DFT results

Q: What does DFT (PBEsol) give for ZnNi2Sc3 in P4/mmm, #123 (remark: without LO-TO splitting)?
A: The highest phonon wavenumber at q = 0 (without LO–TO splitting) is 271 1/cm.

Task: estimate the PET-OMat-S (machine-learned potential) result for ordered Nb0.4Ta0.6 in C2/m, #12 (in the unit cell of Nb2Mo3) (remark: without LO-TO splitting).
Answer: highest phonon wavenumber at q = 0 (without LO–TO splitting) 220 1/cm

Task: estimate the DFT (PBEsol) result for Sc3Na2KSe6 in Cm, #8 (remark: without LO-TO splitting).
Answer: highest phonon wavenumber at q = 0 (without LO–TO splitting) 287 1/cm

Task: estimate the DFT (PBEsol) result for SnNiSb in F-43m (remark: without LO-TO splitting).
Answer: highest phonon wavenumber at q = 0 (without LO–TO splitting) 144 1/cm

Task: estimate the BEEF-vdW result for Cu2Ti in P6/mmm, #191 (remark: without LO-TO splitting).
Answer: highest phonon wavenumber at q = 0 (without LO–TO splitting) 234 1/cm

Q: What does DFT (PBEsol) give for CsClF6 in R-3, #148 (remark: without LO-TO splitting)?
A: The highest phonon wavenumber at q = 0 (without LO–TO splitting) is 588 1/cm.

Q: What does PET-OMat-S (machine-learned potential) give for Mg2Zn2S3Te in Cmmm (remark: without LO-TO splitting)?
A: The highest phonon wavenumber at q = 0 (without LO–TO splitting) is 276 1/cm.

Task: estimate the DFT (PBEsol) result for Cd3STe2 in Cmc21 (remark: without LO-TO splitting).
Answer: highest phonon wavenumber at q = 0 (without LO–TO splitting) 269 1/cm